Ba2Ir3Pt (space group C2/m) by GGA-PBEsol -> electronic density of states near the Fermi level (within about 0.4 eV) 0.927 states/eV per atom
K2BaMnV2O8 (space group P-3m1), +2% (11-20) biaxial strain, out-of-plane dimension fixed by GGA-PBEsol -> magnetic moment per atom 0.36 μB/atom
CH7Ga3O (space group P-1) by DD-r²SCANH -> computed E_gap 4.90 eV
YAsTe (space group Pnma) by GGA-PBEsol (remark: doubtful) -> reflectance at 589 nm 33.05 %, optical extinction coefficient at a wavelength of 589 nm 1.525